DFT results

* ZnSnWSe5 (space group P3): r2SCAN+rVV10 formation energy per atom -0.54 eV per atom
* S6 Sc2 Sr1 Ti1 (space group #164): DFT (r2SCAN) formation energy per atom -1.90 eV per atom
* CuMgMo2N3 (space group P-6m2): DFT (r2SCAN) formation energy per atom -0.56 eV per atom
* In2SiO3 (space group Cmc21): DFT (r2SCAN) formation energy per atom -2.01 eV per atom